Calculated properties

## Sb2Te3, sheet
DFT-PBE results
electron affinity χ: 4.34 eV

## high-temperature tetragonal La2CuO4
DFT-PBEsol results
crystallographic density Dx: 7.301 g/cm³
⟨dNN⟩: 2.123 angstrom
a: 3.757 angstrom
unit-cell edge length c: 13.06 angstrom
mean distance between the copper site and the 4 closest atoms: 1.878 angstrom
lab value: a = 3.77, c = 13.25 Å (K2NiF4 type); La2CuO4 (Cmce): density 7.03 g/cm³ (single crystal, annealed in N2)

## AsSbSeTe2 (R3m)
PBE+D3(BJ) results
lowest Γ-point phonon frequency excluding acoustic modes (imaginary reported as negative): 51.24 1/cm

## MgCd2O3 (P3m1)
LDA+U results
V/N: 14.4 Å³/atom

## Ga4Al3P7 (R3m), (0001) in-plane biaxial strain of +1%
PET-OMat-S (machine-learned potential) results
V/N: 21.2 Å³/atom

## BaSrTiHfO6 (I-4), (110) in-plane biaxial strain of +1%
DFT-HSE06 results
calculated minimum direct band gap: 4.051 eV

## natalyite (NaVSi2O6)
DFT-r2SCAN results
total magnetic moment per atom: 0.00 μB per atom

## CuGaBr4 (C2/m), uniaxial strain ε = -0.5% along [010]
PBE+D3(BJ) results
remark: doubtful
a: 12.44 angstrom
strain averaged over the two transverse directions: -0.002 %

## Sr2H2ClBr (P4mm)
PET-OMAD-S (machine-learned potential) results
formation energy: -1.56 eV per atom

## Ti2PdZn (P4/mmm), (001) in-plane biaxial strain of +2%
rSCAN results
remark: doubtful
strain-induced change in total energy: 3.134 meV/atom

## 2H-WTe2 (P63/mmc)
rev-vdW-DF2 results
bulk modulus K: 40 GPa

## CuZnO2 (P-4m2)
DFT-PBE results
remark: without LO-TO splitting
highest optical phonon frequency at Γ: 487 1/cm